Simulation summary

Q: What does r2SCAN+D3(BJ)-ATM give for Si-site Pt (Pt_{Si}) in SiC2N4 (Pn-3m) (1 of 8 replaced)?
A: The net spin magnetisation per cell is 4 μ_B and the largest local spin magnetic moment μ_spin is 1.498 μ_B.